Computed values

manganese dibromide, 2D form, cell parameters taken from MnCl$_2$ by DFT (PBE) => EA 4.49 eV
MgSn2O3, sheet, +4% uniaxial strain along a shortest lattice vector by DFT (PBE) => EA 2.43 eV
SnSSe, 2D form by HSE06@PBE => EA 4.96 eV
molybdenum(IV) selenide, 2D form, biaxial in-plane strain ε = +1.5% by DFT (PBE) => EA 4.09 eV